DFT results

r2SCAN gives Ag on the Si site in wurtzite-stannite MgCu<sub>2</sub>SiSe<sub>4</sub> (1 out of 4) a lattice parameter along the a axis of 7.982 Å, a b lattice parameter of 6.817 Å, a unit cell dimension c of 6.571 Å, a mean dopant–neighbour distance over the 4 closest atoms of 2.548 Å and a per-atom volume change ΔV/V<sub>0</sub> of 1.730 %.
HSE06 gives a ThCd<sub>2</sub>(11-20) slab (space group P6/mmm, #191) (d<sub>slab</sub> = 7.5 Å) (remark: doubtful: it includes the strain energy of another functional's geometry) a γ<sub>surf</sub> of 1.02 J/m2.
PET-OMat-S (machine-learned potential) gives a ScBiS<sub>3</sub>(100) slab (space group P2<sub>1</sub>/m, #11) (d<sub>slab</sub> = 18.3 Å) a γ<sub>surf</sub> of 0.53 J/m2.
PBEsol gives Hg on the Ga site (next to 4 Co and 4 Fe) in FeCo<sub>3</sub>Ga<sub>4</sub> (space group P4/mmm, #123) (1 out of 16) a substitution energy of 2.22 eV.
PBEsol predicts that V2Fe3Al (space group P4/mmm) has a net magnetization of 0.12 μB/atom.
r2SCAN predicts that a neutral Pd vacancy (site 2 of 3) in Ba<sub>2</sub>Pd<sub>4</sub>ZnIn<sub>3</sub> (space group C222, #21) (calculated in a cell of 30 atoms) has an average outward movement of the atoms coordinating the defect site of -0.133 Å and a maximum host-atom displacement Δr<sub>max</sub> of 0.156 Å.
r2SCAN gives a neutral O vacancy in Sr<sub>2</sub>TlSbO<sub>6</sub> (space group R-3, #148) (calculated in a cell of 30 atoms) an average outward movement of the atoms coordinating the defect site of -0.159 Å and a maximum host-atom displacement Δr<sub>max</sub> of 0.617 Å.
SevenNet-0 (machine-learned potential) gives S on the Cl site in Sb<sub>4</sub>O<sub>5</sub>Cl<sub>2</sub> (space group P2<sub>1</sub>/c, #14) (1 out of 8) a substitution energy of 1.79 eV.
HISS predicts that Co<sub>7</sub>Ag<sub>5</sub>Cu<sub>2</sub> (space group P3m1, #156) has an electronic density of states near the Fermi level (within about 0.4 eV) of 0.241 states/eV per atom, a spin polarization near the Fermi level of -8.24 % and a largest atomic spin magnetic moment of 2.348 μ_B.
PBEsol predicts that a BaPdAg<sub>2</sub>Ga<sub>4</sub>(10-10) slab (space group R-3m, #166) (d<sub>slab</sub> = 6.3 Å) has a γ<sub>surf</sub> of 0.90 J/m2.
r2SCAN gives S substituting for N in LaHfNO2 (space group I212121) (1 in 6) a lattice parameter along the a axis of 5.918 Å, a b lattice parameter of 6.018 Å, a unit cell dimension c of 8.088 Å, a mean dopant–neighbour distance over the 2 closest atoms of 2.464 Å and a per-atom volume change ΔV/V<sub>0</sub> of 3.446 %.
r2SCAN+rVV10 gives a neutral Y vacancy in a sheet of YHBrI (calculated in a cell of 36 atoms) a total magnetic moment per cell of 3 μ_B.
r2SCAN+D3(BJ) predicts that a two-dimensional (2D) nanosheet of Hf<sub>3</sub>S<sub>4</sub>Se<sub>2</sub> (space group P31m, #157) (1 monolayer) has a cleavage energy E<sub>cl</sub> of 0.33 J/m2.
HISS predicts that the (10-10) surface of La3RhNi2Sn3 (space group P-62m) (19.2 Å film) (remark: doubtful: it includes the strain energy of another functional's geometry) has a γ<sub>surf</sub> of 1.16 J/m2.
HSE06 gives Cu4TiTe4 (space group I-42m) an average volume per atom of 24.1 Å3/atom.
PBEsol gives Sn on the Hf site in ordered Hf<sub>0.5</sub>Zr<sub>1.5</sub>N (space group Cmmm, #65) (1 out of 4) a substitution energy of 2.73 eV.
HSE06 gives Ni on the Co site in AuCoO<sub>2</sub> (space group P6<sub>3</sub>/mmc, #194) (1 out of 8) a computed E<sub>LUMO</sub> − E<sub>HOMO</sub> of 0.000 eV, a total magnetic moment per cell of 1 μ_B and a largest atomic spin magnetic moment of 1.594 μ_B.
When BaCu2SnSe4 (Ama2) is measured, the band gap is 1.72 eV (orthorhombic). HSE06 gives CBTSe (space group Ama2, #40) a computed maximum bandgap in the neighbourhood of the Fermi energy of 1.541 eV and a computed E<sub>LUMO</sub> − E<sub>HOMO</sub> of 1.541 eV.
BEEF-vdW gives GdCoSi<sub>3</sub> (space group I4mm, #107) a net magnetization of 1.37 μB/atom.
r2SCAN+D3(BJ) predicts that Ga substituting for Ge in ZrGe (space group Pnma) (1 in 16) (remark: doubtful: it includes the strain energy of another functional's geometry) has a substitution energy of 0.08 eV.
HISS gives a CaYSeS(11-20) slab (space group R3m, #160) (d<sub>slab</sub> = 9.9 Å) (remark: doubtful: it includes the strain energy of another functional's geometry) a γ<sub>surf</sub> of 1.00 J/m2.
r2SCAN gives the (11-20) surface of BaMgAsH (space group P3m1) (4.5 Å film) a computed min. direct gap of 2.015 eV.
r2SCAN gives MgSc2Zn (space group P4mm) a lattice parameter along the a axis of 3.155 Å, a unit cell dimension c of 8.463 Å, a density of 3.539 g/cc, a mean distance to the closest neighbouring atom of 2.938 Å and a shortest interatomic contact of 2.853 Å.
r2SCAN gives a neutral Te vacancy (site 2 of 5) in Hg<sub>2</sub>Zn<sub>4</sub>SeTe<sub>5</sub> (space group P3m1, #156) (calculated in a cell of 48 atoms) a computed maximum bandgap in the neighbourhood of the Fermi energy of 0.332 eV and a computed E<sub>LUMO</sub> − E<sub>HOMO</sub> of 0.332 eV.
HSE06 gives the (100) surface of KSnH (space group Ama2) (14.0 Å film) an EA of 2.58 eV.
LDA gives In on the Al site in Ga<sub>3</sub>AlNP<sub>3</sub> (space group Pmm2, #25) (1 out of 4) (remark: doubtful: it includes the strain energy of another functional's geometry) a substitution energy of 1.16 eV.
N12 predicts that CdMn2Br6 (space group C2/m) (remark: doubtful: it includes the strain energy of another functional's geometry) has a formation energy of -0.66 eV/atom.
PBEsol gives Te on the S site in Cu<sub>2</sub>CdSiSSe<sub>3</sub> (space group Cm, #8) (1 out of 4) a computed maximum bandgap in the neighbourhood of the Fermi energy of 0.351 eV and a computed E<sub>LUMO</sub> − E<sub>HOMO</sub> of 0.351 eV.
optB88-vdW predicts that an IrRh<sub>3</sub>Cu<sub>3</sub>(0001) slab (space group P6<sub>3</sub>/m, #176) (d<sub>slab</sub> = 10.8 Å) has an electronic density of states near the Fermi level (within about 0.2 eV) of 1.144 states/eV per atom.
r2SCAN predicts that a neutral Fe vacancy in FeCoGa (space group I4mm, #107) (27-atom supercell, elemental reference states) (remark: doubtful) has a formation energy of 0.95 eV.
HISS gives TmZnSn<sub>2</sub> (space group P4/nmm, #129) a net magnetization of 0.27 μB/atom.
HSEsol gives a neutral Ta vacancy (site 1 of 3) in Ta<sub>3</sub>NbTi<sub>2</sub>C<sub>6</sub> (space group P3m1, #156) (calculated in a cell of 48 atoms) an electronic density of states near the Fermi level (within about 0.4 eV) of 0.220 states/eV per atom.